DFT results

GGA-PBEsol run on rhombohedral ordered ZnS0.2Te0.8 (R3m), under +3.38% shear between [11-20] and [0001] finished: theoretical minimum direct band gap = 0.478 eV
PET-OMAD-S (machine-learned potential) run on orthorhombic Ta5Sc (Cmmm) finished: arithmetic mean of the Voigt and Reuss shear moduli = 27.95 GPa, modulus of elasticity (Hill average) = 78.82 GPa, Hill-averaged Poisson ratio = 0.410, polycrystalline longitudinal sound velocity = 3.552 km/s, shear sound speed (polycrystalline) = 1.388 km/s, Debye temperature from elastic constants = 178.4 K
MACE-MPA-0 (machine-learned potential) run on orthorhombic AuBa2O3 (Immm) (remark: without LO-TO splitting) finished: highest optical phonon frequency at Γ = 391 cm-1
DSH run on MgY2SiO6 (I4/m) finished: theoretical minimum direct band gap = 6.631 eV
DFT-LDA run on cubic NiIrBa2O6 (Fm-3m), (001) biaxial strain, ε = +3% finished: theoretical band gap = 0.0 eV
GGA-PBEsol run on CsMgBiBr6 (P312) finished: static dielectric constant ε_0 = 8
GGA-PBEsol run on orthorhombic Ta3CN2 (Ima2) finished: dimensionless electron–phonon coupling λ_el-ph = 0.298, electronic MFP λ_e (T = 300 K) = 9.436 nm
DFT-LDA run on trigonal MgCa2Te3 (P-3m1) finished: direction-averaged optical dielectric constant = 7.463, mean long-wavelength refractive index = 2.732, Δn (n_e − n_o) = 0.006